Compound; Space group; Case; Theory; Remark; Result
rhombohedral SiP (silicon monophosphide); R3m, rhombohedral; +3% uniaxial deformation along [11̄00]; r2SCAN+D3(BJ); -; "strain energy 9.929 meV atom⁻¹; uniaxial normal stress (compression negative) 5.225 GPa"
tetragonal GeS₂ (germanium disulphide); I4̄2d, tetragonal; +2.4% biaxial strain in (110), no Poisson relaxation; DFT-r2SCAN; -; "strain energy 5.316 meV atom⁻¹; average of the two in-plane principal stresses (tension taken as positive) 1.393 GPa"
trigonal GeS (germanium(II) sulfide); P3m1, trigonal; -1% (0001) biaxial strain; rev-vdW-DF2; -; "strain energy 1.153 meV atom⁻¹; average of the two in-plane principal stresses (tension taken as positive) -0.806 GPa"
Ag2CdGeSe2Te2; C2; -0.5% uniaxial strain along [010]; BLYP; -; "strain energy 0.062 meV atom⁻¹; uniaxial normal stress (compression negative) -0.120 GPa"
orthorhombic ZrSi₂C₃; Imm2, orthorhombic; -1.2% (100) biaxial strain; r2SCAN-L; -; "strain energy 5.315 meV atom⁻¹; average of the two in-plane principal stresses (tension taken as positive) -5.650 GPa"
tetragonal Ge₅Si; I4̄m2, tetragonal; -0.8% (001) biaxial strain; Tersoff (force field); -; "strain energy 1.404 meV atom⁻¹; average of the two in-plane principal stresses (tension taken as positive) -1.271 GPa"
trigonal AlBN₂; P3m1, trigonal; +1% biaxial strain in (0001), no Poisson relaxation; PET-MAD-S 1.6 (machine-learned potential); -; "strain energy 3.119 meV atom⁻¹; average of the two in-plane principal stresses (tension taken as positive) 5.948 GPa"
trigonal ordered Ga₀.₆₂₅Al₀.₃₇₅Te₀.₁₂₅Se₀.₈₇₅; P3m1, trigonal; -0.75% (0001) biaxial strain; r2SCAN+D3(BJ); -; "strain energy 1.081 meV atom⁻¹; average of the two in-plane principal stresses (tension taken as positive) -0.925 GPa"
rhombohedral ordered Sn₀.₂₅Si₀.₂₅Ge₀.₅; R3m, rhombohedral; -3% (0001) biaxial strain; GFN1-xTB (tight binding); -; "strain energy 18.18 meV atom⁻¹; average of the two in-plane principal stresses (tension taken as positive) -3.784 GPa"
orthorhombic CaLaNiCu; Amm2, orthorhombic; -4.5% strain along the [001] axis, no transverse cell relaxation; PET-OMAD-S (machine-learned potential); doubtful: it relaxed to a cell whose proportions differ from the given one's by over 8%; "strain energy 10.86 meV atom⁻¹; uniaxial normal stress (compression negative) -3.679 GPa"
monoclinic CuAg₂C₃N₃S₃; Cm, monoclinic; +3.6% biaxial strain in (001), no Poisson relaxation; DFT-PBEsol; -; "strain energy 9.465 meV atom⁻¹; average of the two in-plane principal stresses (tension taken as positive) 1.944 GPa"
trigonal ordered Cd₀.₇₅Hg₀.₂₅S₀.₅Te₀.₅; P3m1, trigonal; +2% strain along the [0001] axis, no transverse cell relaxation; Stillinger-Weber (force field); -; "strain energy 3.277 meV atom⁻¹; uniaxial normal stress (compression negative) 1.795 GPa"